At the DFT-PBEsol level, tetragonal Na<sub>2</sub>Zn<sub>2</sub>AsP [P-4m2, tetragonal] shows an energy of formation of -0.2 eV per atom. According to PET-OMat-S (machine-learned potential), orthorhombic Fe<sub>7</sub>Co [Pmmm, orthorhombic] has an energy of formation of 0.0 eV per atom. According to DFT-HSE06, Sc4ZrTaCo6 [I4/mmm] has an energy of formation of -0.5 eV per atom. According to DFT-PBEsol, tetragonal AgTiPt<sub>6</sub> [P4/mmm, tetragonal] has an energy of formation of -0.5 eV per atom. At the DFT-r2SCAN level, orthorhombic Ag<sub>2</sub>GaSbSe<sub>4</sub> [Cmme, orthorhombic] shows an energy of formation of -0.3 eV per atom. At the r2SCAN+SOC level, orthorhombic ZrTaTi<sub>6</sub> [Amm2, orthorhombic] shows an energy of formation of 0.1 eV per atom. At the DFT-PBEsol level, Fe7Co9 [I4/mmm] (remark: doubtful) shows an energy of formation of 0.1 eV per atom. At the DFT-HSE06 level, Au8InSn2 [C2/m] (remark: doubtful: it includes the strain energy of another functional's geometry) shows an energy of formation of 0.0 eV per atom.